Simulation summary

When Mn on B's site in BN [F-43m] (charge 0, spin 2, about D2d symmetry, nucleus: B with 4 N at 1.56 Å, 3.62 Å from the atom with the most spin, mean of 6 alike) is calculated with DD-PBE0 on HSE06 geometries (remark: the ground state is unsure), the isotropic ¹¹B hyperfine coupling a is 0.02 MHz, the axial ¹¹B hyperfine coupling b (A∥ = a + 2b) is 0.55 MHz, the quadrupole coupling eQVzz/h of ¹¹B is -0.04 MHz and the net spin on the atom (in its Voronoi cell) is 0.000 electrons.

When an O atom (bonded to 2 Ga and 1 Zn; 3.40 Å from the defect) at interstitial H (charge +1; as a hydroxyl; nearest metals Zn at 2.4 Å, In at 2.5 Å, Zn at 2.6 Å, Ga at 2.8 Å and Zn at 3.5 Å) in amorphous In-Ga-Zn oxide (In:Ga:Zn = 1:3:2) is calculated with r²SCAN (remark: such values missed their lab check; a learned potential made the glass), the quadrupole coupling C_Q of ¹⁷O is 5.23 MHz and the field-gradient asymmetry η is 0.35.

When a shorted metal-ferroelectric-metal structure of Pca2_1 Hf0.5Zr0.5O2(001) with O-terminated RuO2(100) as top and bottom electrodes (8 cation planes thick, ordered alloy, rutile RuO2 strained to fit the film, abrupt single-domain model, polarization counted from cubic fluorite, with 1/2 O added and 1/2 H added for each outermost cation at its top interface, at the top electrode) is calculated with RPBE on r2SCAN+rVV10 geometries (remark: the same calculation in r2SCAN+rVV10 missed its lab check; sensitive to spin; includes any change in the interface's bonding), the change in the electron barrier on polarization switching (pointing away from the electrode minus toward it) is -0.03 eV.

When Mn at the B position in cubic boron arsenide [F-43m] (ground-state structure at each charge state q) is calculated with HSE (remark: not checked against measurements), the transition level above valence band (+1/0) is 0.03 eV, the pressure coefficient of the transition level's height above the valence band (+1/0) is 3 meV/GPa and the pressure coefficient of the transition level's depth below the conduction band (+1/0) is -9 meV/GPa.

When Mg at an interstitial site in c-silicon (charge +1, spin 1/2, about Td symmetry, nucleus: Si with 4 Si at 2.35 to 2.36 Å, 7.09 Å from the atom with the most spin, mean of 12 alike) is calculated with HSE (remark: probably depends on the cell's size; sensitive to the k-mesh), the net spin on the atom (in its Voronoi cell) is 0.005 electrons.

We ran ωB97M-V/C-PCM//B3LYP-D4 with no outer waters on [Y(H2O)8]3+ + Br- = [YBr(H2O)7]2+ + H2O (aqueous) (remark: the same calculation in ωB97M-V/SMD missed its lab check) and found that its log10 of the binding constant at 25 °C is 3.4.

We ran HSE on B on Si's site next to S on C's site in 4H-SiC [P63mc] (4H polytype, charge 0, spin 1/2, on the hexagonal site of C and the hexagonal site of Si, about Cs symmetry, nucleus: Si with 3 C at 1.83 to 1.84 Å and 1 S at 2.23 Å, with the most spin) (remark: the cell is far too small for this state; sensitive to the k-mesh; the isotropic part lacks core polarization) and found that its principal ²⁹Si hyperfine value (smallest in size) is -10.9 MHz, its principal ²⁹Si hyperfine value (middle in size) is -11.1 MHz and its principal ²⁹Si hyperfine value (largest in size) is -54.9 MHz.

We ran r2SCAN with HSE06 band edges on Ag at the Hf position in tetragonal hafnium dioxide (Δμ_i = 0 for all elements, relative to the elemental phases) (remark: not checked against measurements) and found that its formation energy with Fermi level in mid gap is 9.58 eV and its most stable charge with Fermi level in mid gap is -3 e.

We ran G0W0@ωB97X-D3(BJ)//ωB97X-D3(BJ) on gaseous Ir(acac)(cod) (name: (acetylacetonato)(1,5-cyclooctadiene)iridium) (remark: not checked against measurements) and found that its binding energy of occupied level 31 (counted from the highest, with levels of like energy grouped) is 21.1 eV, its binding energy of occupied level 32 (counted from the highest, with levels of like energy grouped) is 21.8 eV, its binding energy of occupied level 33 (counted from the highest, with levels of like energy grouped) is 22.6 eV, its binding energy of occupied level 34 (counted from the highest, with levels of like energy grouped) is 24.0 eV, its binding energy of occupied level 35 (counted from the highest, with levels of like energy grouped) is 24.6 eV and its binding energy of occupied level 36 (counted from the highest, with levels of like energy grouped) is 25.6 eV.

We ran LAK on r2SCAN geometries on an O atom (bonded to 2 In and 1 Ga; 3.08 Å from the defect) at an O vacancy holding one H (charge +1; as H on metal; the missing O was bonded to 3 In; nearest metals In at 2.1 Å, In at 2.3 Å, In at 2.5 Å, In at 3.1 Å and In at 3.2 Å) in a-In–Ga–Zn–O with cation ratio In:Ga:Zn = 4:1:1 (remark: such values missed their lab check; a learned potential made the glass) and found that its quadrupole coupling C_Q of ¹⁷O is 5.63 MHz.

When the aqueous cleavage of the Si-B bond of Si(OH)3-BH3⁻ (a cluster model of boron-doped silicon) by F⁻ (dissociative route in 1 M etchant with 3 extra explicit solvent waters) is calculated with ωB97M-V/SMD//B3LYP-D4 (remark: this method missed its lab check; continuum solvation is poor at so high a charge), the gas-phase electronic part of the Gibbs energy barrier at 25 °C is 310.0 kJ/mol, the continuum solvation part of the Gibbs energy barrier at 25 °C is -226.9 kJ/mol, the zero-point part of the Gibbs energy barrier at 25 °C is 8.5 kJ/mol, the thermal enthalpy part of the Gibbs energy barrier at 25 °C is -7.4 kJ/mol and the entropic (-TΔS) part of the Gibbs energy barrier at 25 °C is 69.2 kJ/mol.

We ran HSE06-D3(BJ)//r2SCAN+rVV10 on the ligand transfer F* + SiH4 → H* + SiH3F, which hands H to a top Li atom (originally bonded to 5 F) on LiF (100) (in-plane supercell area: 1.18 nm2) (remark: not checked against measurements; the product has a lower form) and found that its reaction energy (from the separated reactants to the separated products) is 3.40 eV.

When a near-interface Ge dangling bond with two Si and one Ge back-bonds at SiO2 on strain-relaxed Si0.25Ge0.75(001) (0.9 Å into the Si0.25Ge0.75 from interface 1, total charge 0, reaction: Ge-H + H2O → Ge-OH + H2) is calculated with r2SCAN+rVV10 (remark: one path at one site in one model; an end point may not be fully relaxed; not checked against measurements), the energy of the transition state relative to the neutral passivated site alone and H2O in the gas is 1.39 eV.

When cubic SrTiO3 (Pm-3m) containing 2.1×10²¹ cm⁻³ substitutional Nb on Ti sites (12.5% site fraction) (periodic array of neutral dopants, at the undoped r2SCAN lattice, site symmetry m-3m) is calculated with r²SCAN (remark: not checked against measurements; forms that distort the whole host were lower; the moment in the relaxation may come from a coarse k-mesh), the magnetic moment per dopant is 0.60 μB.

When the bond-breaking step HCHO* → CH2* + O* on oxygen-precovered molybdenum (110), 10.7 O nm⁻² (periodic surface cell of 1.12 square nanometres) is calculated with rev-vdW-DF2 (remark: the layer has a lower arrangement that the search missed), the C-O distance in the transition state (breaking bond) is 1.92 Å, the magnitude of the transition state's imaginary frequency (rigid slab) is 518 cm-1, the net Bader charge on the adsorbate in the transition state is -1.05 e and the zero-point correction to the forward barrier is -0.07 eV.

We ran PBEsol ΔSCF on r2SCAN+rVV10 geometries on a Cl atom (in Cl3Ti; bonded to Ti, and to Al of the surface; Cl-Ti 2.55 Å, Cl-surface Al 2.26 Å) of the adsorbed product of the step TiCl4 → TiCl3* + Cl* on bare AlN(10-10) (coverage 1.08 per nm²) (remark: its lab check passed, but had no case like this; the product may have lower forms) and found that its core-level Cl 2p3/2 binding energy (from the vacuum level of the adsorbate-free surface, calibrated to one measured line) is 204.16 eV.